First-principles data

crystal; space group; system; method; remark; result
Ga2InSe4; P-42m, tetragonal; -1.2% biaxial strain in the (100) plane; LDA; -; D(E) averaged from about 0.2 eV below to about 0.2 eV above EF 0.318 states/eV per atom
BaAuZn2Pb; I4mm; -; v2-sregTM; -; D(E) averaged from about 0.2 eV below to about 0.2 eV above EF 0.416 states/eV per atom
MoN; P63/mmc, hexagonal; -1.5% biaxial strain in the (11-20) plane; WC; -; D(E) averaged from about 0.2 eV below to about 0.2 eV above EF 0.379 states/eV per atom
Ni3PdPt2; P3m1, trigonal; -; LDA; -; "D(E) averaged from about 0.2 eV below to about 0.2 eV above EF 1.750 states/eV per atom; electron spin polarization in an energy window around EF -61.62 %; maximum site-projected spin moment 0.786 μB"
Au4CuGa2Zn; P4/mmm, tetragonal; -; BLYP; -; D(E) averaged from about 0.2 eV below to about 0.2 eV above EF 0.295 states/eV per atom
AuNiSn8; C222, orthorhombic; -; LAK; -; D(E) averaged from about 0.2 eV below to about 0.2 eV above EF 0.347 states/eV per atom
AgCu5; P2/m, monoclinic; -; r2SCAN; -; "D(E) averaged from about 0.2 eV below to about 0.2 eV above EF 0.267 states/eV per atom; shear modulus (VRH average) 44.17 GPa; E_Hill 120.5 GPa; VRH Poisson's ratio 0.364; polycrystalline longitudinal sound velocity 4.682 km s⁻¹; polycrystalline shear wave velocity 2.164 km s⁻¹"
CrMn3Ni2; Amm2, orthorhombic; -; mBEEF; -; D(E) averaged from about 0.2 eV below to about 0.2 eV above EF 1.250 states/eV per atom
GeTa; Immm, orthorhombic; -; r2SCAN; -; "D(E) averaged from about 0.2 eV below to about 0.2 eV above EF 0.207 states/eV per atom; average band velocity magnitude at EF 4.256 10⁵ m/s; structural energy difference relative to the P213 form 70.46 meV per atom"
CrIrPd6; P4/mmm, tetragonal; -; r2SCAN; doubtful; "D(E) averaged from about 0.2 eV below to about 0.2 eV above EF 1.056 states/eV per atom; electron spin polarization in an energy window around EF 45.59 %; shear modulus (VRH average) 72.09 GPa; E_Hill 191.9 GPa; elastic constant C11 319.6 GPa; elastic constant C12 94.70 GPa"
Co2Rh3V3; Immm, orthorhombic; at 4 GPa; PBEsol; -; "D(E) averaged from about 0.2 eV below to about 0.2 eV above EF 1.113 states/eV per atom; electron spin polarization in an energy window around EF 2.01 %; maximum site-projected spin moment 0.384 μB"
YB6; Pm-3m; +1% biaxial strain in the (110) plane; PBEsol; -; "D(E) averaged from about 0.2 eV below to about 0.2 eV above EF 0.123 states/eV per atom; energy relative to the unstrained structure 1.761 meV per atom; mean in-plane stress σ∥ (positive = tensile) 2.954 GPa"
BaIrCu2; R-3m; -; v2-sregTM; -; "D(E) averaged from about 0.2 eV below to about 0.2 eV above EF 0.539 states/eV per atom; average band velocity magnitude at EF 4.177 10⁵ m/s"
AlGa2N2Sb; Imm2, orthorhombic; -; rMS-RPBEl; -; D(E) averaged from about 0.2 eV below to about 0.2 eV above EF 0.197 states/eV per atom
Al4Co3Cu; P3m1, trigonal; -; rVV10; -; "D(E) averaged from about 0.2 eV below to about 0.2 eV above EF 0.851 states/eV per atom; electron spin polarization in an energy window around EF -38.89 %; maximum site-projected spin moment 1.386 μB"
In4Cd3; R-3m; at 4.5 GPa; PBEsol; doubtful; D(E) averaged from about 0.2 eV below to about 0.2 eV above EF 0.392 states/eV per atom
CoGa4RuSc3; P-6, hexagonal; -2.4% biaxial strain in the (0001) plane, other dimensions held; MS0; -; D(E) averaged from about 0.2 eV below to about 0.2 eV above EF 0.513 states/eV per atom
Ag5Lu4Zr; P4/mmm, tetragonal; -; r²SCAN+SOC; -; D(E) averaged from about 0.2 eV below to about 0.2 eV above EF 0.752 states/eV per atom
Fe3Pd4; C2/m; -; PBEsol+SOC; -; "D(E) averaged from about 0.2 eV below to about 0.2 eV above EF 0.851 states/eV per atom; maximum site-projected spin moment 2.981 μB; highest atom-resolved orbital moment mL in absolute value 0.059 μB"
SnReS4; C2/m; -; LDA+SOC; -; "D(E) averaged from about 0.2 eV below to about 0.2 eV above EF 0.801 states/eV per atom; maximum site-projected spin moment 0.238 μB; highest atom-resolved orbital moment mL in absolute value 0.015 μB"
Fe2Ni; P-3m1, trigonal; -; PBEsol; -; "D(E) averaged from about 0.2 eV below to about 0.2 eV above EF 1.307 states/eV per atom; electron spin polarization in an energy window around EF -75.66 %; maximum site-projected spin moment 2.665 μB"
Ni5Pd; P-62m, hexagonal; -; MS-B86bl; -; "D(E) averaged from about 0.2 eV below to about 0.2 eV above EF 1.128 states/eV per atom; electron spin polarization in an energy window around EF -73.93 %; maximum site-projected spin moment 0.772 μB"
AuBiIn2Sn; P3m1, trigonal; +3% biaxial strain in the (0001) plane; LDA; -; "D(E) averaged from about 0.2 eV below to about 0.2 eV above EF 0.444 states/eV per atom; mean in-plane stress σ∥ (positive = tensile) 1.836 GPa"
Ge3PdRu5; Amm2, orthorhombic; -; SCAN+rVV10; -; D(E) averaged from about 0.2 eV below to about 0.2 eV above EF 0.790 states/eV per atom
LaZrN2; R-3m; +2.25% biaxial strain in the (0001) plane, other dimensions held; r2SCAN; -; "D(E) averaged from about 0.2 eV below to about 0.2 eV above EF 0.271 states/eV per atom; average band velocity magnitude at EF 7.363 10⁵ m/s; energy relative to the unstrained structure 17.64 meV per atom; mean in-plane stress σ∥ (positive = tensile) 8.461 GPa"
IrTi3; Immm, orthorhombic; -; PBEsol; -; "D(E) averaged from about 0.2 eV below to about 0.2 eV above EF 1.044 states/eV per atom; average band velocity magnitude at EF 2.814 10⁵ m/s; shear modulus (VRH average) 82.14 GPa; E_Hill 212.9 GPa; structural energy difference relative to the Pm-3n form 9.86 meV per atom; VRH Poisson's ratio 0.296"
CrNbZn4; F-43m, cubic; -; SCAN; -; "D(E) averaged from about 0.2 eV below to about 0.2 eV above EF 0.338 states/eV per atom; electron spin polarization in an energy window around EF -96.37 %; maximum site-projected spin moment 3.214 μB"
VMnIrNi; Pmmm; on the lattice of VMnIrRh; r²SCAN+rVV10; doubtful; "D(E) averaged from about 0.2 eV below to about 0.2 eV above EF 0.754 states/eV per atom; average band velocity magnitude at EF 3.117 10⁵ m/s; electron spin polarization in an energy window around EF -60.77 %; maximum site-projected spin moment 3.609 μB; element-resolved orbital moment for the most magnetic element 0.014 μB"
CrSe2Te4W2; P3m1, trigonal; -; HSE06; -; "D(E) averaged from about 0.2 eV below to about 0.2 eV above EF 0.265 states/eV per atom; electron spin polarization in an energy window around EF 40.56 %; maximum site-projected spin moment 3.125 μB"
AgAsNi; F-43m, cubic; -; WC; -; "D(E) averaged from about 0.2 eV below to about 0.2 eV above EF 0.634 states/eV per atom; average band velocity magnitude at EF 5.765 10⁵ m/s"
Ag2LaY3; P4/mmm, tetragonal; +1.2% uniaxial strain along [110]; PBEsol+SOC; -; "D(E) averaged from about 0.2 eV below to about 0.2 eV above EF 1.145 states/eV per atom; energy relative to the unstrained structure 0.798 meV per atom; uniaxial stress σ (positive in tension) 0.762 GPa"
Ta2W3; R-3m; -3% uniaxial strain along [0001]; LAK; -; D(E) averaged from about 0.2 eV below to about 0.2 eV above EF 0.515 states/eV per atom